Task: estimate the HSE06 ΔSCF on HSE06+D3(BJ) geometries result for a Mo atom (bonded to 5 S at 2.38 to 2.39 Å and 1 Cl at 2.45 Å; bonded to the added Cl; 3.1 Å into the monolayer MoS2 from the other interface) at Cl on S's site with added H (charge +2; 0.6 Å into the monolayer MoS2 from the interface) in a stack of amorphous HfO2 on monolayer MoS2 (remark: atoms' shifts narrowly missed their lab check; one small model of the interface).
Answer: ΔBE (Mo 3d, same atom, with defect minus without) 0.62 eV